DFT-LDA run on rock-salt HfC in Fm-3m, (110) surface, 8.1 Å film finished: surface energy per unit area = 4.10 J/m² [experimental value: HfC (phase not stated): mean surface energy = 1.825 J/m² (1773 K, multiphase equilibrium)]
EAM (force field) run on FePtNi in P3m1, (11-20) surface, 6.6 Å film finished: surface energy per unit area = 2.46 J/m²
MACE-MPA-0 (machine-learned potential) run on α-GaLiO₂, (112̄0) slab, 4.4 Å film finished: surface energy per unit area = 1.54 J/m²
PET-MAD-S 1.6 (machine-learned potential) run on FeB-type TiSi in Pnma, (001) surface, 5.0 Å film finished: surface energy per unit area = 2.51 J/m²